At the HSE06 level, v_Ru^{0} (14-fold site) in Al3CoNi2Ru2 in R3m (32-site supercell, all Δμ = 0 relative to the elemental phases) (remark: doubtful: it includes the strain energy of another functional's geometry) shows an E_form of 1.02 eV.
At the LDA level, a (100) thin film of SnTe5 (about 11 Å thick, with sulfur in place of the outermost tellurium) shows a mean density of states in a window of roughly ±0.2 eV centred on EF of 0.526 states/eV per atom.